Computed values

Crystal  Space group  Case  Theory  Remark  Result  experiment
SnGeSeTe  Pmn21  uniaxial [100] strain of +1.5%  rev-vdW-DF2  -  reciprocal of the direction-averaged inverse hole effective mass 0.176 m_0; strain energy 0.850 meV per atom; uniaxial stress (+ tensile, − compressive) 0.670 GPa  -
ZrTiCl8  P2  +1.5% biaxial strain parallel to (001)  DFT (r2SCAN)  doubtful  reciprocal of the direction-averaged inverse hole effective mass 1.961 m_0  -
ScCu3Se3  R-3  -  DFT (PBEsol)  -  reciprocal of the direction-averaged inverse hole effective mass 0.268 m_0  -
Na3ScF6  Fm-3m  -  AM05  doubtful  reciprocal of the direction-averaged inverse hole effective mass 3.579 m_0  -
W3MoSe6Te2  Pmm2  -  DFT (LDA)  doubtful  reciprocal of the direction-averaged inverse hole effective mass 1.039 m_0  -
NiBr2  R-3m  -  rev-vdW-DF2  -  reciprocal of the direction-averaged inverse hole effective mass 0.946 m_0; highest spin magnetic moment among all atomic sites 1.346 μB  ordered moment = 2 μB (CdCl2 type, for Ni)
Hf2ZrTiS8  P-42m  -  DFT (PBE)  doubtful  reciprocal of the direction-averaged inverse hole effective mass 0.910 m_0  -
Na2ZnSiO4  Pc  +2.4% biaxial strain parallel to (001)  revPBE  doubtful  reciprocal of the direction-averaged inverse hole effective mass 4.902 m_0  -
BaZrO3  I4/mcm  -  DFT (PBEsol)  doubtful  reciprocal of the direction-averaged inverse hole effective mass 1.168 m_0  -
Pb2ZnF6  Immm  -  GLLB-SC  doubtful  reciprocal of the direction-averaged inverse hole effective mass 3.306 m_0  -
H2Mg2SiO5  Imm2  +2% biaxial strain parallel to (001)  DFT (r2SCAN)  doubtful  reciprocal of the direction-averaged inverse hole effective mass 6.251 m_0  -
Pb2OBr2  Cmmm  -  DFT (PBE)  -  reciprocal of the direction-averaged inverse hole effective mass 0.616 m_0  -
Al5InGa2Sb2As6  Pm  uniaxial ε_[010] = +2%, ε_⊥ = 0  r2SCAN+rVV10  -  reciprocal of the direction-averaged inverse hole effective mass 0.309 m_0  -
Al2SeS  -  two-dimensional (2D) nanosheet, both in-plane lattice constants changed by -2%  DFT (r2SCAN)  -  reciprocal of the direction-averaged inverse hole effective mass 2.423 m_0; strain energy 8.473 meV per atom; average in-plane stress (tensile positive) -2.399 N/m  -
In4AlPAs4  Cm  -3% biaxial strain parallel to (010)  DFT (r2SCAN)  -  reciprocal of the direction-averaged inverse hole effective mass 0.143 m_0; strain energy 19.31 meV per atom; mean in-plane stress σ_∥ (positive = tensile) -3.914 GPa  -
SrSnTi2O6  Fm-3m  -  DFT (PBE)  doubtful  reciprocal of the direction-averaged inverse hole effective mass 0.736 m_0  -
GeSi3O8  Cmmm  +1.6% biaxial strain in the (001) plane, other dimensions held  DFT (PBEsol)  -  reciprocal of the direction-averaged inverse hole effective mass 1.291 m_0; strain energy 7.054 meV per atom; mean in-plane stress σ_∥ (positive = tensile) 8.127 GPa  -
PbGeO3  R32  -  r2SCAN+rVV10  -  reciprocal of the direction-averaged inverse hole effective mass 0.724 m_0  -
Pb5CdS4Se2  C2/m  -  DFT (PBEsol)  -  reciprocal of the direction-averaged inverse hole effective mass 0.235 m_0  -
Sn3SiC4  P-43m  -  WC  -  reciprocal of the direction-averaged inverse hole effective mass 0.504 m_0  -
ZrSi2GeO8  P-1  -  mBJ  -  reciprocal of the direction-averaged inverse hole effective mass 1.899 m_0  -
MgZnSn2O6  R3  -  DFT (LDA)  -  reciprocal of the direction-averaged inverse hole effective mass 1.945 m_0  -
HfZrO4  Pmmn  +1% biaxial strain parallel to (001)  DFT (PBEsol)  doubtful  reciprocal of the direction-averaged inverse hole effective mass 1.483 m_0  -
PbH2GeO4  I-42d  -  vdW-DF-cx  -  reciprocal of the direction-averaged inverse hole effective mass 1.967 m_0  -
monoclinic HfO2  P21/c  uniaxial [010] strain of +2.4%  PW91  -  reciprocal of the direction-averaged inverse hole effective mass 2.829 m_0  -
MgIn2HfO6  P-3m1  +1.5% uniaxial strain along [11-20]  r2SCAN+D3(BJ)-ATM  doubtful  reciprocal of the direction-averaged inverse hole effective mass 1.708 m_0  -
MgZnO2  R-3m  -  DFT (PBEsol)  -  reciprocal of the direction-averaged inverse hole effective mass 1.150 m_0  -
Pb2AsNbO6  Pmm2  -  mBJ  -  reciprocal of the direction-averaged inverse hole effective mass 0.288 m_0  -
SnSi3O8  C2  -  PBE+D3  doubtful  reciprocal of the direction-averaged inverse hole effective mass 4.229 m_0  -
Li2CaGeO4  I-42m  -0.5% biaxial strain parallel to (001)  DFT (PBEsol)  -  reciprocal of the direction-averaged inverse hole effective mass 2.507 m_0; strain energy 0.329 meV per atom; mean in-plane stress σ_∥ (positive = tensile) -0.854 GPa  -
TiSi6C7  R3m  +0.75% biaxial strain parallel to (0001)  GFN1-xTB (tight binding)  -  reciprocal of the direction-averaged inverse hole effective mass 1.414 m_0  -
W4S3Se4Te  Cm  uniaxial [010] strain of -0.8%  rev-vdW-DF2  -  reciprocal of the direction-averaged inverse hole effective mass 0.960 m_0; strain energy 0.829 meV per atom; uniaxial stress (+ tensile, − compressive) -1.575 GPa  -